Calculated properties

compound, symmetry, expt., theory, remark, result
InCrBr7, P6_3/mmc, -, r2SCAN+U+rVV10, -, largest atomic moment 3.08 μB; magnetisation 0.00 T; size of the spin polarisation at Fermi level 0.00 %; lead of parallel spins over the best other order -8 meV per magnetic atom
NbWO5, C2/c, -, r2SCAN+U, -, largest atomic moment 0.42 μB; magnetisation 0.00 T; lead of parallel spins over the best other order -1 meV per magnetic atom
CaNbV2N5, Cmcm, -, r²SCAN, -, largest atomic moment 0.58 μB; magnetisation 0.16 T; size of the spin polarisation at Fermi level 78 %; lead of parallel spins over the best other order 6 meV per magnetic atom
Mo2CoNiPt3, Cm, -, r²SCAN, the magnetic order is undecided, largest atomic moment 1.80 μB; magnetisation 0.00 T; size of the spin polarisation at Fermi level 0.00 %; lead of parallel spins over the best other order -3 meV per magnetic atom
Ni7B, R-3, -, r²SCAN, -, largest atomic moment 0.76 μB; magnetisation 0.37 T; size of the spin polarisation at Fermi level 67 %
Na2Ni3Cl8, R-3m, -, r2SCAN+U, the magnetic order is undecided, largest atomic moment 1.69 μB; magnetisation 0.00 T; lead of parallel spins over the best other order 0.0 meV per magnetic atom
Ag5Fe3F14, R-3m, "Ag5Fe3F14 (phase not stated): saturation moment per atom = 0.226 μB (powder, extrapolated to 0 K)", r²SCAN, the magnetic order is undecided, largest atomic moment 3.94 μB; magnetisation 0.00 T; lead of parallel spins over the best other order -74.8 meV per magnetic atom
RuV2O6, P4_2/mnm, -, r2SCAN+U, -, largest atomic moment 1.07 μB; magnetisation 0.51 T; lead of parallel spins over the best other order 4 meV per magnetic atom
NiMo2O6, C2/m, -, r2SCAN+U, -, largest atomic moment 1.70 μB; magnetisation 0.00 T; lead of parallel spins over the best other order -7 meV per magnetic atom
Hf2Fe2Be15, R-3m, -, r²SCAN, -, largest atomic moment 1.66 μB; magnetisation 0.00 T; size of the spin polarisation at Fermi level 0.00 %; lead of parallel spins over the best other order -10 meV per magnetic atom
Mn3Sb2, P4_2/mcm, -, r²SCAN, -, largest atomic moment 4.18 μB; magnetisation 0.00 T; lead of parallel spins over the best other order -315.2 meV per magnetic atom
La2VCo16, R3m, -, r²SCAN, -, largest atomic moment 1.90 μB; magnetisation 1.13 T; size of the spin polarisation at Fermi level 56 %
CoFe2Sc2O7, P63mc, -, r2SCAN+U, -, largest atomic moment 3.81 μB; magnetisation 0.00 T; lead of parallel spins over the best other order -163 meV per magnetic atom
Cu2SiO3(O2), P2/c, -, r²SCAN, -, largest atomic moment 0.56 μB; magnetisation 0.00 T; lead of parallel spins over the best other order -79 meV per magnetic atom
Ag2MnSe3S, P1, -, r2SCAN+rVV10, -, largest atomic moment 4.11 μB; magnetisation 0.03 T; size of the spin polarisation at Fermi level 2 %; lead of parallel spins over the best other order -191 meV per magnetic atom
L12 MnPt3, -, "ordered moment = 3.64 μB (Cu3Au type, for Mn, ordered state), saturation magnetisation = 0.8 T (AuCu3 type, 80 K)", r²SCAN, -, largest atomic moment 4.06 μB; magnetisation 0.89 T; size of the spin polarisation at Fermi level 22 %; lead of parallel spins over the best other order 29 meV per magnetic atom